compound	symmetry	case	functional	remark	result
aqueous 1:1 reaction between [Sn(OH)6]²⁻ and neutral C3H4O4 yielding [Sn(C3H2O4)(OH)4]²⁻ with loss of 2 H2O	-	ligand, in any protonation state: malonate	DLPNO-CCSD(T)/CBS//B3LYP-D4 plus ωB97M-V/SMD solvation with no outer waters	not checked against measurements, and ωB97M-V/SMD's mean absolute error on binding constants is 8.1 log units	log K at 25 °C 17.0
low-cristobalite SiO2(101) with 4.9 single silanol groups per square nanometre	-	reaction Ga-O-H* + HfCl4 → Ga-O-HfCl3* + HCl (next cycle's ligand exchange; following O-H* + GaMe3 → O-GaMe2* + CH4 and then O-GaMe2* + H2O → O-GaMe(OH)* + CH4 and then O-GaMe(OH)* + H2O → O-Ga(OH)2* + CH4; the grafted Ga is bonded to one O and one OH of the surface), slab model with a 1.63 nm² lateral cell	RPBE//r2SCAN+rVV10	not checked against measurements	reactant adsorption energy (negative if bound) -0.35 eV; energy of reaction between isolated reactants and isolated products 0.27 eV; reaction energy from separated reactants to separated products, best site found 0.24 eV; E(adsorbed products) − E(separated reactants), before desorption 0.51 eV; desorption energy E_des (gaseous product) -0.24 eV
Mg2Ir5SiB2	P4/mbm, #127	at the r2SCAN equilibrium geometry	HSE06 + Boltzmann transport with a constant mean free path	not checked against measurements	[ρ(B) − ρ(0)]/ρ(0) (orbital, B ⊥ J, mean of three axes, Bλ = 100 T nm) 3.6 %; [ρ(B) − ρ(0)]/ρ(0) (orbital, B ⊥ J, mean of three axes, Bλ = 1000 T nm) 80 %; three-axis-averaged longitudinal orbital magnetoresistance at Bλ = 100 T·nm 2.5 %; three-axis-averaged longitudinal orbital magnetoresistance at Bλ = 1000 T·nm 43 %
4-layer stack of BN in Ab Bc Cb Ba stacking	-	site order: bottom to top, uppercase = anion	rev-vdW-DF2 with spin-orbit coupling	not checked against measurements	contribution of layer 1 from the bottom to the conduction band minimum 9 %; contribution of layer 2 from the bottom to the conduction band minimum 33 %; contribution of layer 3 from the bottom to the conduction band minimum 41 %; contribution of layer 4 from the bottom to the conduction band minimum 17 %
Ni-doped monoclinic ZrO2 (P21/c) with Ni on 9.38% of cation sites and charge-compensating vacancies on 4.69% of O sites	-	zero stress, one Zr29Ni3O61 special quasirandom structure (SQS)	r2SCAN+rVV10	not checked against measurements	Hill average of the bulk modulus, KH 191 GPa; shear modulus (Voigt–Reuss–Hill average) 83 GPa
Ru	P63/mmc, #194	silver on the ruthenium sublattice at the γus configuration for (10-10) slip by 1/3[-12-10]	r2SCAN meta-GGA	not checked against measurements; the reference site may not be converged	segregation energy at the site closest to the fault plane (negative = bound) -0.586 eV
Ti	P63/mmc, #194	O atoms randomly occupying interstitial sites, c = 3.1/100 per lattice site, no phonons, direction-averaged	PBEsol + Kubo-Greenwood	not checked against measurements; the extrapolation to zero broadening is over 20% unsure; may be somewhat high, as the method gives the perfect crystal a resistivity too	ρ0 35.8 uOhm cm; concentration-normalised residual resistivity of the defects 11 μΩ cm per % of sites
AlN(10-10) with one OH adsorbed at each top-layer Al site and one H at each top-layer N site	-	C atom (in C6H18HfN3; bonded to 3 H and N; one of 6 alike) of the adsorbed product of the step O-H* + Hf(NMe2)4 → O-Hf(NMe2)3* + HNMe2, θ = 1.08 nm⁻²	PBEsol ΔSCF on r2SCAN+rVV10 geometries	its lab check passed, but had no case like this; the surface is metastable, as it has a lower form; the product may have lower forms	C 1s XPS binding energy referred to the vacuum level of the surface before adsorption and calibrated to a single measured peak 289.75 eV
Si dangling bond back-bonded to two Si and one O near the SiO2/Si(001) interface	-	1.2 Å into the Si from interface 1, total charge 0, reaction: Si-H + HF → Si-F + H2	HISS	one path at one site in one model; the reactants have a lower arrangement; not checked against measurements	IS energy vs. isolated neutral passivated site + HF(g) 0.11 eV
gas-phase ion-pair formation e⁻ + Si(allyl)H3 → Si(allyl)H2⁺ + H⁻ + e⁻	-	-	CCSD(T)//ωB97X-D3(BJ)	not checked against measurements	0 K thermochemical limit for the reaction 9.73 eV
Gd-doped wurtzite AlN with Gd on 8.33% of cation sites	-	(0001) film, equibiaxial strain +1%, one SQS realization (Al44Gd4N48), single polarization domain	r2SCAN+rVV10	-	clamped-ion contribution to the piezoelectric constant e33 -0.43 C/m2; internal-relaxation part of the piezoelectric stress coefficient e33 2.24 C/m2; clamped-ion elastic constant C33 421 GPa
dissociation of an isolated TeI2 molecule into TeI and I⁻ upon capture of a free electron	-	-	B2GP-PLYP-D3(BJ)//ωB97X-D3(BJ)	not checked against measurements	0 K thermochemical limit for the reaction -1.39 eV
lone Cu adatom on the Ni-alloyed Mo(110) surface, with Ni in 25% of top-layer sites	-	-	RPBE	the same calculation in r2SCAN+rVV10 missed its lab check on metal adatoms; the added element's arrangement is assumed	adatom adsorption energy E_ads (gas-phase atom as zero, negative if bound) -3.023 eV
amorphous In-Zn oxide (In:Zn = 2:1)	-	O atom (bonded to 2 In and 2 Zn; 3.46 Å from the defect) at interstitial H (charge +1; as a hydroxyl; nearest metals In at 2.6 Å, In at 2.6 Å, Zn at 2.7 Å, Zn at 2.8 Å and Zn at 3.0 Å)	r2SCAN meta-GGA	not checked against measurements; a learned potential made the glass; includes a lasting rearrangement of the glass; without the cell's charged background, about 0.2 eV higher per unit of positive charge; with the core hole its sign may differ	initial-state O 1s binding energy relative to the average for oxygen in the defect-free film -0.09 eV; initial-state chemical shift of the O 1s XPS binding energy from the same atom's defect-free value 0.08 eV
reaction Ni(Me-amd)* → Ni(CH3NC(CH2)NCH3)* + H* on Si-terminated NiSi2(111)	-	Me-amd: N,N'-dimethylacetamidinate	rev-vdW-DF2	-	TS C···H distance (bond cleavage) 1.91 Å; modulus of the imaginary harmonic frequency of the transition structure on a rigid slab 291 cm⁻¹; net charge on the adsorbate at the saddle point (Bader partitioning) -1.39 e; ZPE(TS) − ZPE(reactant state) -0.19 eV
reaction Co(Me-amd)* + H* → Co* + HMe-amd* on Al/Co-terminated CoAl(110)	-	HMe-amd: N,N'-dimethylacetamidine, Me-amd: N,N'-dimethylacetamidinate	harmonic transition-state theory on r2SCAN+rVV10//rev-vdW-DF2	the same calculation in rev-vdW-DF2 missed its lab check on barriers; the energy of spin polarization is rev-vdW-DF2's; the program warned about an electronic state; may be too high, as its change with spin is borrowed; the slab's lower magnetic state isn't used	common logarithm of the rate constant of the forward reaction in s⁻¹ per site, at 200 °C and unit coverages -5.0; common logarithm of the rate constant of the forward reaction in s⁻¹ per site, at 300 °C and unit coverages -1.7; common logarithm of the rate constant of the forward reaction in s⁻¹ per site, at 400 °C and unit coverages 0.6; log10 of the reverse reaction rate per site in s⁻¹ at unit coverages and 300 °C 5.1
GaF3(01-12) at its fivefold site	-	reaction Ga(HCOO)* + 2 F* → Ga vacancy + GaF2(HCOO)(g) at a top Ga atom (originally bonded to 5 F), 2.01 nm² cell	RPBE//r2SCAN+rVV10	not checked against measurements	etch product desorption energy 2.47 eV
gaseous SiCl2(py)	-	name: dichloro(pyridine)silicon	binary-encounter-Bethe (BEB) theory on Hartree-Fock orbitals with an ωB97M-V threshold	not checked against measurements	10 eV total electron ionisation (EI) cross-section 0.601 Å²; 12 eV total electron ionisation (EI) cross-section 1.48 Å²; 15 eV total electron ionisation (EI) cross-section 4.05 Å²; 20 eV total electron ionisation (EI) cross-section 8.52 Å²; 30 eV total electron ionisation (EI) cross-section 15.0 Å²; 50 eV total electron ionisation (EI) cross-section 20.2 Å²
gas-phase dissociative ionization e⁻ + AlEt2 → AlEt + C2H5⁺ + 2 e⁻	-	-	ωB97M-V//ωB97X-D3(BJ)	not checked against measurements	0 K thermochemical limit for the reaction 9.54 eV
GaAs	-	gallium-site barium, charge state -1, off-center Ba, free-carrier scattering neglected, defect concentration 1×10²⁰ cm⁻³	r2SCAN + T-matrix and Boltzmann transport	this method missed its lab check on dopants that give free carriers; the defect's scattering is probably a little low; rough, as an atom is too loosely held to be harmonic	κL (300 K, defect IFC perturbation only) 14.6 W/m·K
gas-phase dissociation ZnH(OEt)⁺ → ZnH + OEt⁺ (rearranged)	-	-	ωB97M-V//ωB97X-D3(BJ)	not checked against measurements	dissociation energy (T = 0 K) 0.84 eV
polar orthorhombic (Pca21) HfO2 with Ti on 6.25% of the cation sites	-	(001) film at -3% biaxial strain, one quasi-random Hf30Ti2O64 cell, lowest unconstrained path found for polarization reversal in 32 formula units	r2SCAN+rVV10	-	saddle-point volume per cation site 31.64 Å^3; computed band gap (at the transition state) 3.4 eV
Sc,Ta-codoped polar orthorhombic ZrO2 (Pca2₁) with 6.25% Sc and 6.25% Ta on the cation sites	-	cell and ions relaxed to zero stress, single Zr28Sc2Ta2O64 SQS cell, single-domain state, 1 along the long axis, 3 along P measured from the fluorite phase	GGA-PBEsol	not checked against measurements	stiffness coefficient C11 358 GPa; stiffness coefficient C22 373 GPa; stiffness coefficient C33 363 GPa; stiffness coefficient C23 124 GPa; stiffness coefficient C13 108 GPa; stiffness coefficient C12 142 GPa
product complex of the gas-phase ligand exchange TiBr4 + Al(N(CH3)2)3 → Ti(N(CH3)2)Br3 + Al(N(CH3)2)2Br	-	spin multiplicity 1	ωB97M-V//ωB97X-D3(BJ)	not checked against measurements	enthalpy relative to the separated reactants at 298 K -182.7 kJ mol⁻¹
Al-P co-doped m-HfO2 (P21/c), 6.25 cat% Al and 6.25 cat% P	-	zero stress, one Hf28Al2P2O64 special quasirandom structure (SQS)	DFT-LDA	not checked against measurements	mean high-frequency relative permittivity 4.74
In-Ga-Zn oxide (amorphous, 1:2:1 metal atomic ratio)	-	O atom (neighbours Ga at 1.81 Å (which has 4 O), Ga at 1.92 Å (5 O), In at 2.19 Å (6 O); 1.67 Å from the defect) at an O vacancy (charge +2; the missing O was bonded to 3 Ga; nearest metals Ga at 2.0 Å, Ga at 2.1 Å, Ga at 2.2 Å, Zn at 2.7 Å and Zn at 3.1 Å)	r2SCAN meta-GGA	such values missed their lab check; a learned potential made the glass	¹⁷O NMR quadrupolar coupling parameter C_Q 5.67 MHz; quadrupole asymmetry parameter η 0.29
beta-Si3N4	P63/m, #176	silicon-site phosphorus complexed with the hydrogen interstitial, total spin moment of 0 μB in the +2 charge state and 1 μB in the +1 charge state, with a metastable structure in the +2 charge state	HSE06 hybrid DFT	a lower electronic state was found; it has rearranged away from the named sites; one charge is never the lowest (negative U); the pair isn't bound at some charges; one vibration describes it poorly; such values missed their lab check	Huang–Rhys factor S for relaxation in charge state +2 from the geometry of charge state +1 14; effective phonon frequency ħΩ for charge state +2 in the +2/+1 configuration coordinate diagram 342 meV; effective phonon frequency ħΩ for charge state +1 in the +2/+1 configuration coordinate diagram 65 meV
an isolated pair of neutral Li and Pd atoms	-	lowest electronic state found	scalar-relativistic r2SCAN	-	ε_HOMO(R = 0.35 Å) -3.46 eV; ε_HOMO(R = 0.4 Å) -3.49 eV; ε_HOMO(R = 0.45 Å) -3.52 eV; ε_HOMO(R = 0.5 Å) -3.55 eV; ε_HOMO(R = 0.6 Å) -3.62 eV; ε_HOMO(R = 0.7 Å) -3.67 eV
Mg-doped wurtzite ZnS with Mg on 8.33% of cation sites	-	zero stress, one Zn44Mg4S48 special quasirandom structure (SQS)	HSE06 hybrid DFT	not checked against measurements	a-axis length 3.850 Å; lattice constant c 6.296 Å
an isolated pair of neutral Na and Sb atoms	-	lowest electronic state found, head-on collision, by centre-of-mass energy	scalar-relativistic Hartree-Fock	not checked against measurements	minimum approach distance at an energy of 1000 eV 0.514 Å; minimum approach distance at an energy of 3000 eV 0.3438 Å
Al_Hf–V_O pair at the 180° (010) DW in polar o-phase Hf0.5Zr0.5O2 (Pca2_1)	-	tetragonal distortion pattern retained, polar layers in registry, alternating cation planes along [001], q = +1, defect pair at fractional coordinates (0, 0, 0) and (-0.25, -0.25, 0.25) of the nonpolar parent, 3-coordinate O site, 53 Å² of wall per pair, wall migration without oxygen leaving its cation tetrahedron	r2SCAN+rVV10	not checked against measurements	energy barrier for moving the defect-free domain wall over the same wall area 0.141 eV
Ir atom dissolved interstitially in amorphous SiO2	-	charge state +3, EF at midgap, averaged over the lowest-energy site of each cell	r2SCAN meta-GGA	not checked against measurements; a learned potential made the glass	solution energy referenced to bulk Ir 11.41 eV; E_sol vs. isolated Ir atom 4.30 eV